Computed values

r2SCAN+rVV10 run on gallium and tantalum co-doped tetragonal-phase ZrO₂ (P42/nmc), at 3.12% and 3.12% of cation sites, respectively, no applied stress, one SQS realization with cell contents Zr₃₀GaTaO₆₄ (remark: not checked against measurements) finished: shortest pseudocubic lattice parameter = 5.072 angstrom, bpc (apc ≤ bpc ≤ cpc) = 5.074 angstrom, longest pseudocubic lattice constant = 5.206 angstrom
r²SCAN run on antipolar o-ZrO₂ (Pbca) with Ce substituted at 6.25% of the cation sites, +1% biaxial strain relative to the polar phase's (001) plane, lowest-energy orientation for this phase, one Zr₃₀Ce₂O₆₄ SQS cell (remark: not checked against measurements) finished: shortest pseudocubic lattice parameter = 5.034 angstrom, bpc (apc ≤ bpc ≤ cpc) = 5.149 angstrom, longest pseudocubic lattice constant = 5.358 angstrom
r2SCAN+rVV10 run on monoclinic (P21/c) ZrO2 with Ba on 6.25% of the cation sites and compensating vacancies on 3.12% of the O sites, clamped to the polar phase's (001) plane at 0% biaxial strain, in its own lowest orientation, one quasi-random Zr30Ba2O62 cell (remark: not checked against measurements) finished: shortest pseudocubic lattice parameter = 5.056 angstrom, bpc (apc ≤ bpc ≤ cpc) = 5.296 angstrom, longest pseudocubic lattice constant = 5.315 angstrom
r2SCAN+rVV10 run on antipolar o-Hf₀.₅Zr₀.₅O₂ (Pbca) with C substituted at 3.12% of the cation sites, no applied stress, one SQS realization with cell contents Zr₁₆Hf₁₅CO₆₄ (remark: not checked against measurements) finished: shortest pseudocubic lattice parameter = 5.021 angstrom, bpc (apc ≤ bpc ≤ cpc) = 5.072 angstrom, longest pseudocubic lattice constant = 5.237 angstrom